First-principles data

1. hydroxylated α-Al2O3(0001), with 15.3 bridging OH per nm², band of the O-H stretch of OH bonded to two Al (the higher in wavenumber of 2 such; 7 modes per cell), 1.4 nm² cell: PBEsol (remark: not checked against measurements) surface-normal component of the infrared intensity per cell 86 km/mol
2. amorphous In-Zn oxide (In:Zn = 2:1), O atom (bonded to 4 In; 3.52 Å from the defect) at interstitial H (charge -1; as H on metal; nearest metals In at 1.9 Å, In at 2.1 Å, In at 3.6 Å, In at 3.7 Å and In at 3.8 Å): HSE06 on r²SCAN geometries (remark: such values missed their lab check; a learned potential made the glass; usually not the lowest form at this charge) ¹⁷O quadrupolar coupling constant C_Q 1.24 MHz
3. Ru(0001) at a terrace loading of 4.0 F/nm², etch step *RuO2F + *F → RuO2F2(g) (the Ru is an adatom, and takes F from the terrace), simulation cell with a 1.01 nm² cross-section parallel to the surface: r²SCAN+rVV10 (remark: a structure isn't fully relaxed) ZPVE correction to the reaction barrier -0.01 eV
4. (110) surface of MgF2, reaction Mg(py)* + 2 F* → Mg vacancy + MgF2(py)(g) (py = pyridine) at a top Mg atom (originally bonded to 5 F), simulation cell with a 1.58 nm² cross-section parallel to the surface: HSE06-D3(BJ)//r²SCAN+rVV10 (remark: not checked against measurements) etch product desorption energy 6.01 eV
5. outward hydrogen transport at the (110)-oriented rhodium surface, 1.6 H atoms/nm², from the lowest-energy site at a depth of 2.15–4.3 Å to the lowest-energy site within 2.15 Å below the surface: BEEF-vdW on rescaled rev-vdW-DF2 geometries overall barrier height excluding zero-point energy 0.34 eV
6. interstitial O at the Σ3 (112)[1-10] symmetric tilt grain boundary in CsCl-type IrAl, one solute atom per 0.88 nm²: r2SCAN (remark: not checked against measurements) energy of the solute at its most stable segregation site minus that at an interstitial site in bulk IrAl -2.06 eV
7. cleavage of the Si–O bond by HF in water for the Si(OSiH3)2(OH)-OH cluster model of SiO2, plus 3 explicit H2O, etchant conc. 1 M, proceeding associatively: ωB97M-V/SMD//B3LYP-D4 (remark: this method missed its lab check; the change with temperature is unreliable) Gibbs free energy barrier at 80 °C (largest rise from the reactants or any preceding minimum) 66.9 kJ/mol, base-10 logarithm of the per-bond Eyring rate in s⁻¹ at 80 °C and an etchant concentration of 1 mol L⁻¹ 3.0
8. ZnF2(110) with one added ZnF2 unit, reaction Zn(acac)* + F* + Hacac(g) → Zn(acac)2* + HF(g) at the added Zn atom (originally bonded to 5 F), simulation cell with a 1.65 nm² cross-section parallel to the surface: RPBE//r²SCAN+rVV10 (remark: not checked against measurements) ΔE_rxn for the ligand-uptake step 0.93 eV
9. atomic F adsorbed on fluorinated wurtzite ZnO(10-10), with 11.9 F per nm², areal density of adsorbates: 0.75 nm⁻²: r²SCAN+rVV10 (remark: the gap nearly closes, so it's sensitive to the cell and method; the surface is metastable, as it has a lower form; a bond of the surface opens) shortest bond length between an F atom of the adsorbate and an Zn atom of the surface 2.03 Å
10. HfSi2 (Cmcm), off-center N on Si's site, the 4c Si site whose nearest neighbor is Si at 2.58 Å: LAK + defect scattering theory (remark: not checked against measurements) isotropic average of the dilute-limit defect resistivity per at.% 64.2 μΩ cm per at.%
11. asymmetric 44.4° grain boundary (1 -11 5)/(-1 -1 1) (Σ21) in fcc Ir: PBEsol + Landauer transport (remark: the same calculation in r2SCAN missed its lab check) resistance–area product (RA) 0.612 fΩ m², mean probability of electron backscattering into the (1 -11 5) grain for incidence from that grain 56.7 %, mean probability of electron backscattering into the (-1 -1 1) grain for incidence from that grain 53.1 %, G/A (Landauer) 0.8961 ×10¹⁵ S/m²
12. InGaZnO4 quenched into the amorphous state at 270 K ps⁻¹, Zn atom (bonded to 5 O; 3.88 Å from the defect) at an O vacancy (charge 0; the missing O was bonded to 1 In, 1 Ga and 2 Zn; nearest metals Ga at 1.5 Å, Zn at 1.8 Å, In at 2.3 Å, Zn at 2.6 Å and Ga at 3.4 Å): LAK on r²SCAN geometries (remark: such values missed their lab check; a learned potential made the glass; the structure isn't a minimum in HSE06; includes a lasting rearrangement of the glass) zinc-67 quadrupolar coupling C_Q 18.2 MHz
13. the product complex of the gas-phase ligand exchange CuCl + Al(N(CH3)2)3 → Cu(N(CH3)2) + Al(N(CH3)2)2Cl, singlet: r²SCAN-D4//ωB97X-D3(BJ) (remark: not checked against measurements) relative enthalpy ΔH at 298 K (isolated reactants taken as zero) -196.3 kJ/mol
14. interstitial O in a stack of orthorhombic Hf0.5Zr0.5O2 between TiN(111) electrodes with 5.6 more O per nm², at interface 1, 1.2 Å away from the last atomic plane of the electrode, 6.3×10¹³ cm⁻²: LAK (remark: one site in one model; the defect moves or rebonds away from this site; the oxide holds a little charge at the Fermi level; only its sign was checked against measurements) change in electron barrier height, ΔΦB,n (positive = higher EWF) 0.01 eV
15. Pd2Si (palladium silicide) (P-62m), freestanding 1.12-nm-thick (10-10)-oriented thin film, 14 atomic planes, both surfaces ending in Pd 0.34 Å above the adjacent Si plane as cut: RPBE on rescaled r²SCAN geometries density of states at the Fermi level 0.273 states/(eV atom)
16. AlHI2* → AlHI* + I* on Mo(110): harmonic transition-state theory on optB88-vdW//rev-vdW-DF2 (remark: the same calculation in rev-vdW-DF2 missed its lab check on barriers; an adsorbate has partly split) log10 of the reverse rate constant in s⁻¹ at 300 °C, per site at unit coverages 9.4
17. 4H-SiC (P63mc), Cr_Si, 4H polytype, charge -1, spin 3/2, on the quasi-cubic site of Si, about Cs symmetry, nucleus: C with 3 Si at 1.85 to 1.86 Å and 1 Cr at 2.02 Å, 2.02 Å from the atom with the most spin: HSE06 A(¹³C) principal value (smallest in magnitude) -16.0 MHz, principal ¹³C hyperfine coupling constant of intermediate magnitude -17.3 MHz, largest-magnitude principal value of the ¹³C hyperfine tensor -18.4 MHz, core-polarization correction to the ¹³C Fermi-contact hyperfine coupling 2.40 MHz
18. face-centered cubic Li, monocrystalline with (111) top facet, current flow in the plane of that facet and normal to [10-1], zero surface specularity: r²SCAN + a Boltzmann size-effect model (remark: not checked against measurements) 295 K resistivity of a square nanowire, 5 nm × 5 nm cross-section 29.8 micro-ohm cm, 295 K resistivity of a square nanowire, 10 nm × 10 nm cross-section 19.0 micro-ohm cm, 295 K resistivity of a square nanowire, 20 nm × 20 nm cross-section 13.6 micro-ohm cm
19. GaAl7N8 (Cm), interstitial Ru, an ordered alloy: HSE06 distance between Ru and its nearest neighbor N in the +3 charge state 2.01 Å, distance between Ru and its nearest neighbor N in the +2 charge state 2.15 Å, distance between Ru and its nearest neighbor N in the +1 charge state 2.14 Å, distance between Ru and its nearest neighbor N in the 0 charge state 2.02 Å, distance between Ru and its nearest neighbor N in the -1 charge state 2.00 Å, distance between Ru and its nearest neighbor N in the -2 charge state 2.07 Å
20. Si2N2O (Cmc21), V_Si, spin state with total moment 0 μB for defect charge -2 and 1 μB for defect charge -3, metastable form of the defect at charge -3: HSE06 (remark: a lower electronic state was found; such energies were too low in their lab check) vertical photoionisation energy for electron release from charge state -3 5.11 eV, classical (Franck-Condon) emission energy for radiative hole capture at charge -3 1.48 eV
21. parallel bilayer of WS2 on MoS2 midway between AbA BcB and AbA CaC stacking, stacking written from the bottom layer up, anion sites capitalized, lattice mismatch fully accommodated by strain: HSE06-D3(BJ) on r²SCAN+rVV10 geometries (remark: not checked against measurements) Δφ (electrostatic potential in vacuum, above minus below) 20.3 mV
22. H-terminated Si(001)-(2×1) except at the reaction site, reaction Si2H6(g) → Si2H5* + H* (dissociative adsorption) at the two atoms of one dimer (bare Si and bare Si), cell cross-section 2.36 nm² parallel to the surface: rev-vdW-DF2//r²SCAN+rVV10 (remark: r2SCAN+rVV10 missed its lab check on barriers) transition-state energy relative to the adsorbed state 0.19 eV, apparent barrier referenced to separated reactants -0.23 eV, reverse reaction barrier 2.09 eV, overall kinetic barrier (largest cumulative energy climb between any state and a later one) 0.19 eV
23. SrPdIn2 intermetallic (Cmcm), r2SCAN-optimized geometry with lattice parameters a < c < b: r²SCAN with spin–orbit coupling (ρ₀λ)_a, constant mean free path 20.1 ×10⁻¹⁶ Ω m², (ρ₀λ)_b, constant mean free path 23.0 ×10⁻¹⁶ Ω m², ρ₀λ product along c (constant mean free path approximation) 15.2 ×10⁻¹⁶ Ω m², resistivity scaling figure of merit ρλ (constant-λ approximation, from orientation-averaged σ) 18.9 ×10⁻¹⁶ Ω m²
24. 180° ferroelectric domain wall lying in the (10-10) plane of wurtzite ZnS, IDB* (zigzag) inversion domain wall, biaxial strain -4% normal to the polar axis: r2SCAN (remark: not checked against measurements) γDW 206.8 mJ/m², Peierls energy barrier for one-step translation of the whole domain wall 338.9 mJ/m², polarisation change across the domain wall 142.8 μC/cm²